DFT results

When monoclinic Al6PAs2Sb3 in No. 8 is calculated with DFT (PBEsol), the electron effective mass m* is 0.34 m_e. When monoclinic VSnSe4 in No. 10 is calculated with r2SCAN+D3(BJ), the V/N is 23.3 Å³ per atom. We ran PBEsol+DMFT on a film, in (100) orientation, of YMnFeGe2 (~8 Å thick, outermost Mn replaced by Cr) and found that its largest lasting magnetic moment of any d shell in the paramagnetic regime is 3.617 μB and its maximum equal-time d-shell moment is 3.829 μB. We ran DFT (r2SCAN) on a (010)-oriented surface of orthorhombic ScZnSn in No. 62 (film 8.6 angstroms in thickness) and found that its average DOS within approximately ±0.2 eV of the Fermi level is 0.575 states/eV per atom. When the (100) surface of ZrPt8 in I4/mmm (8.4 Å film) is calculated with DFT (PBEsol), the vacuum work function is 5.41 eV. When rhombohedral LuLaO2 in No. 166 is calculated with SevenNet-l3i5 (machine-learned potential), the GH is 46.89 GPa, the Young's modulus (Voigt–Reuss–Hill average) is 123.3 GPa, the C11 is 233.6 GPa, the C12 is 110.7 GPa, the C13 is 47.28 GPa and the C33 is 159.5 GPa. When a (11-20)-oriented surface of trigonal AcCuTeO6 in No. 149 (film 10.4 angstroms in thickness) is calculated with DFT (PBEsol) (remark: doubtful: the gap is so narrow that the bands may be crossed or inverted), the calculated E_gap is 0.14 eV. We ran PET-OMAD-S (machine-learned potential) on monoclinic GaAlPAs in No. 8 and found that its V/N is 21.5 Å³ per atom.